With r2SCAN+D3(BJ), we obtain for Sc4Se3SCl4 in Fmm2 (-1% biaxial strain in the (001) plane) a mean atomic volume of 23.8 Å3/atom.
Calculations on Sr2H3Br in P-3m1 with DFT-r2SCAN (remark: doubtful: two programs disagree under PBEsol) yield a birefringence Δn (n_e − n_o) of -0.075.
Calculations on Mg2CdZnO4 in P-4m2 (at 2 GPa) with DFT-HSE06 yield a calculated electronic band gap of 2.95 eV.
Calculations on Ca3PbF8 in Pm-3m with DFT-PBEsol yield a mean atomic volume of 14.3 Å3/atom.
Calculations on Sc5N4 in R-3m with r2SCAN+D3(BJ) yield a mean density of states in a window of roughly ±0.2 eV centred on E_F of 0.324 states/eV per atom.
Calculations on V2TiC in Cmcm with PET-OMat-S (machine-learned potential) (remark: without LO-TO splitting) yield a highest-frequency Γ mode without LO–TO splitting of 536 cm^-1.
With DFT-r2SCAN, we obtain for Au2Te2S in C2/m a density of 7.946 g/cm³, an average nearest-neighbor distance ⟨d_NN⟩ of 2.524 Å, a cell length a of 15.20 Å, a b of 3.997 Å, a c of 9.649 Å and an angle β between the conventional lattice vectors a and c of 103.8 deg.
With DFT-r2SCAN, we obtain for SrCu2SiS3Se in P1 (-0.8% biaxial strain in the (001) plane) a longest Se–X distance (X = first-shell neighbor) of 2.352 Å and a perpendicular strain ε_⊥ along the (001) normal of 0.707 %.
With DFT (LDA), we obtain for NbK2RbO4 in I-42m a calculated electronic band gap of 3.46 eV.
Calculations on BiIn2SbS6 in Pmn21 (+0.75% biaxial strain in the (100) plane) with DFT-r2SCAN yield a lowest zone-center optical phonon frequency (negative if imaginary) of 22.36 cm^-1.
With PET-OMat-S (machine-learned potential), we obtain for RuRhZnSn in F-43m (remark: without LO-TO splitting) a highest-frequency Γ mode without LO–TO splitting of 197 cm^-1.
Calculations on Mg2STe in R3m with BEEF-vdW yield an E_f of -1.15 eV/atom.
Calculations on YScInN3 in P3m1 with DFT-PBEsol (remark: doubtful) yield a hole effective mass (harmonic mean over directions) of 0.412 m0.
Calculations on Ga2Li2ScCa in P-3m1 (+1.5% biaxial strain in the (0001) plane) with PET-OMat-S (machine-learned potential) yield a lowest zone-center optical phonon frequency (negative if imaginary) of 80.41 cm^-1.
With DFT (LDA), we obtain for RhIr2Ta3Zr6 in Cmmm (+0.75% biaxial strain in the (100) plane) a mean density of states in a window of roughly ±0.4 eV centred on E_F of 0.903 states/eV per atom.
Calculations on CuAuBa2P2 in P-6m2 with r2SCAN+rVV10 yield an E_f of -0.95 eV/atom.
With DFT-r2SCAN, we obtain for CuLaBaO4 in I4mm (+1% biaxial strain in the (001) plane) (remark: without LO-TO splitting) a highest-frequency Γ mode without LO–TO splitting of 536 cm^-1.
Calculations on L12 Co3Ta in Pm-3m with OFR2 yield an E_f of -0.23 eV/atom.
Calculations on CuZn2 in P4/nmm with DFT-PBEsol yield a density of 8.317 g/cm³, an average nearest-neighbor distance ⟨d_NN⟩ of 2.555 Å, a cell length a of 2.765 Å, a c of 10.15 Å and an avg. 1NN shell distance (Zn site) of 2.693 Å. As measured, CuZn2 (danbaite, cubic) has a density of 7.36 g/cm³ (calculated from cell, X-ray).
Calculations on Y2La3Mg in P4/mmm (+0.75% uniaxial strain along [110]) with DFT-r2SCAN (remark: doubtful: it relaxed to a cell whose proportions differ from the given one's by over 8%) yield a mean atomic volume of 34.4 Å3/atom.
With PBEsol+DMFT, we obtain for TiSrSb in I4/mmm (-0.5% biaxial strain in the (110) plane) a calculated electronic band gap of 0.00 eV.
With DFT-r2SCAN, we obtain for LaMg2Ag4 in I4/mmm an E_f of -0.27 eV/atom.
Calculations on GeHfO4 in Cmmm with DFT (LDA) yield a calculated electronic band gap of 1.50 eV.
With DFT-r2SCAN, we obtain for SnSi2Ge3 in I-4m2 (-1% uniaxial strain along [001]) a cell length a of 4.059 Å, a c of 17.08 Å, a density of 4.636 g/cm³, an average nearest-neighbor distance ⟨d_NN⟩ of 2.451 Å, a d_min(Ge–first shell) of 2.421 Å and a longest Ge–X distance (X = first-shell neighbor) of 2.590 Å.